Simulation summary

At the r2SCAN level, Ni2SrGeAs [I4mm] shows an average QTAIM charge of Sr of 1.39 e, an average QTAIM charge of Ni of -0.15 e, an average QTAIM charge of Ge of -0.35 e and an average QTAIM charge of As of -0.74 e.

At the r²SCAN+rVV10 level, HoDyNBr3 [C2/m] shows an average QTAIM charge of Dy of 2.00 e, an average QTAIM charge of Ho of 1.93 e, an average QTAIM charge of N of -1.80 e and an average QTAIM charge of Br of -0.71 e.

According to r²SCAN+U+rVV10, tin vanadium fluoride (Sn2VF8) [C2/m] has an average QTAIM charge of Sn of 1.68 e, an average QTAIM charge of V of 2.44 e and an average QTAIM charge of F of -0.73 e.

At the r2SCAN level, SrTiV2O8 [C2/m] shows an average QTAIM charge of Sr of 1.71 e, an average QTAIM charge of Ti of 2.41 e, an average QTAIM charge of V of 2.27 e and an average QTAIM charge of O of -1.08 e.

According to r2SCAN, the Hf-Bi compound Hf5Bi [Cmmm] has an average QTAIM charge of Hf of 0.28 e and an average QTAIM charge of Bi of -1.40 e.

According to r²SCAN+rVV10, cesium gadolinium zinc telluride (CsGdZnTe3) [Cmcm] has an average QTAIM charge of Cs of 0.79 e, an average QTAIM charge of Gd of 1.76 e, an average QTAIM charge of Zn of 0.53 e and an average QTAIM charge of Te of -1.02 e.

According to r²SCAN+rVV10, LaCmO2Br2 [P4mm] has an average QTAIM charge of La of 2.09 e, a ⟨q_Bader⟩(Cm) of 2.06 e, an average QTAIM charge of O of -1.34 e and an average QTAIM charge of Br of -0.74 e.

At the r2SCAN level, SrMgAl2Ge2 [P-3m1] shows an average QTAIM charge of Sr of 1.37 e, an average QTAIM charge of Mg of 1.48 e, an average QTAIM charge of Al of 0.71 e and an average QTAIM charge of Ge of -2.14 e.

At the r²SCAN+rVV10 level, U(PO4)F2 [Pmmn] shows an average QTAIM charge of U of 3.09 e, an average QTAIM charge of P of 3.91 e, an average QTAIM charge of O of -1.44 e and an average QTAIM charge of F of -0.61 e.

According to r²SCAN+rVV10, thallium indium protactinium bromide (TlIn2PaBr8) [P2/m] has an average QTAIM charge of Tl of 0.71 e, an average QTAIM charge of In of 0.76 e, an average QTAIM charge of Pa of 2.40 e and an average QTAIM charge of Br of -0.58 e.

According to r2SCAN, the Sc-Mg-Zr-Zn compound ScMgZrZn [P4mm] has an average QTAIM charge of Sc of 1.23 e, an average QTAIM charge of Mg of 0.94 e, an average QTAIM charge of Zr of -0.36 e and an average QTAIM charge of Zn of -1.80 e.

At the r2SCAN level, Pr2MgNi2 [P4/mbm] shows an average QTAIM charge of Pr of 1.14 e, an average QTAIM charge of Mg of 0.78 e and an average QTAIM charge of Ni of -1.53 e.

At the r2SCAN level, Sr3Ag4Si4 [Immm] shows an average QTAIM charge of Sr of 1.41 e, an average QTAIM charge of Ag of -0.55 e and an average QTAIM charge of Si of -0.51 e.

At the r2SCAN level, CaGeO3 (calcium metagermanate) [C2/c] shows an average QTAIM charge of Ca of 1.65 e, an average QTAIM charge of Ge of 2.42 e and an average QTAIM charge of O of -1.36 e.

At the r²SCAN+rVV10 level, yttrium indium telluride (Y4InTe3) [Cmmm] shows an average QTAIM charge of Y of 1.65 e, an average QTAIM charge of In of -2.04 e and an average QTAIM charge of Te of -1.51 e.

At the r2SCAN level, calcium silver germanide (Ca5Ag4Ge) [P4/mmm] shows an average QTAIM charge of Ca of 1.34 e, an average QTAIM charge of Ag of -1.28 e and an average QTAIM charge of Ge of -1.56 e.

According to r2SCAN, strontium rhodium arsenide (SrRhAs) [I41md] has an average QTAIM charge of Sr of 1.41 e, an average QTAIM charge of Rh of -0.70 e and an average QTAIM charge of As of -0.71 e.

According to r2SCAN, Ca3MgZn8 [R3m] has an average QTAIM charge of Ca of 1.29 e, an average QTAIM charge of Mg of 1.43 e and an average QTAIM charge of Zn of -0.66 e.

According to r2SCAN, strontium magnesium gallium silicide (SrMg2GaSi) [I4mm] has an average QTAIM charge of Sr of 1.36 e, an average QTAIM charge of Mg of 1.43 e, an average QTAIM charge of Ga of -2.00 e and an average QTAIM charge of Si of -2.23 e.

According to r2SCAN, the Ba-Pt-Au compound BaPt2Au4 [I4/mmm] has an average QTAIM charge of Ba of 1.36 e, an average QTAIM charge of Pt of -0.24 e and an average QTAIM charge of Au of -0.22 e.

At the r2SCAN level, GdFeCoSi2 [I-4m2] shows an average QTAIM charge of Gd of 1.59 e, an average QTAIM charge of Fe of -0.44 e, an average QTAIM charge of Co of -0.61 e and an average QTAIM charge of Si of -0.27 e.

According to r2SCAN, the Fe-Rh compound Fe4Rh [R-3m] has an average QTAIM charge of Fe of 0.22 e and an average QTAIM charge of Rh of -0.88 e.

At the r2SCAN level, the Mg-Cu-Zn compound Mg6CuZn [I4/mmm] shows an average QTAIM charge of Mg of 0.72 e, an average QTAIM charge of Cu of -2.19 e and an average QTAIM charge of Zn of -2.13 e.

According to r2SCAN, MgIrBi [F-43m] has an average QTAIM charge of Mg of 1.59 e, an average QTAIM charge of Ir of -1.80 e and an average QTAIM charge of Bi of 0.21 e.

At the r2SCAN level, the La-Au compound La3Au5 [Fdd2] shows an average QTAIM charge of La of 1.62 e and an average QTAIM charge of Au of -0.97 e.

At the r2SCAN level, La4RhAg3 [P4/mmm] shows an average QTAIM charge of La of 1.31 e, an average QTAIM charge of Rh of -1.56 e and an average QTAIM charge of Ag of -1.22 e.

At the r2SCAN level, the Mn-Co-Pt-Ga compound MnCoPtGa [F-43m] shows an average QTAIM charge of Mn of 0.81 e, an average QTAIM charge of Co of 0.01 e, an average QTAIM charge of Pt of -1.37 e and an average QTAIM charge of Ga of 0.55 e.

According to r2SCAN, Rh5Ir [Cmmm] has an average QTAIM charge of Rh of 0.03 e and an average QTAIM charge of Ir of -0.15 e.

At the r2SCAN level, the Mg-In-Sn compound Mg5In6Sn [Immm] shows an average QTAIM charge of Mg of 1.41 e, an average QTAIM charge of In of -1.06 e and an average QTAIM charge of Sn of -0.73 e.

According to r2SCAN, ThPa2Fe [Cmcm] has an average QTAIM charge of Th of 0.74 e, an average QTAIM charge of Pa of 0.22 e and an average QTAIM charge of Fe of -1.18 e.

According to r²SCAN+rVV10, InGeS3 [P-31m] has an average QTAIM charge of In of 1.38 e, an average QTAIM charge of Ge of 1.05 e and an average QTAIM charge of S of -0.81 e.

According to r2SCAN, Ni2RhIr [I-4m2] has an average QTAIM charge of Ni of 0.21 e, an average QTAIM charge of Rh of -0.08 e and an average QTAIM charge of Ir of -0.34 e.